Computed values

1. monoclinic ordered GaP₀.₂₅As₀.₅Sb₀.₂₅ (Pm, No. 6): PBE mass per unit volume 4.936 g/cc, avg. NN distance r_NN 2.469 angstrom, length of lattice vector a 5.795 angstrom, cell parameter along the b axis 4.104 angstrom, cell length c 8.225 angstrom, angle β between the conventional lattice vectors a and c 90.04 degrees
2. trigonal Co₅Pd₃SiGe₃ (P3m1, No. 156): PBEsol mass per unit volume 9.565 g/cc, avg. NN distance r_NN 2.390 angstrom, length of lattice vector a 3.986 angstrom, cell length c 10.85 angstrom, average first-shell bond length around the Pd site 2.721 angstrom
3. cubic Sr₂CuBiO₆ (Fm3̄m, No. 225): PBEsol mass per unit volume 6.956 g/cc, avg. NN distance r_NN 2.129 angstrom, length of lattice vector a 8.038 angstrom, mean distance d_avg of the 6 nearest atoms from the Bi site 2.087 angstrom
4. orthorhombic MnFePd₃Pt₃ (Amm2, No. 38): PBEsol mass per unit volume 14.76 g/cc, avg. NN distance r_NN 2.707 angstrom, length of lattice vector a 3.856 angstrom, cell parameter along the b axis 7.692 angstrom, cell length c 7.702 angstrom, mean distance d_avg of the 12 nearest atoms from the Pt site 2.722 angstrom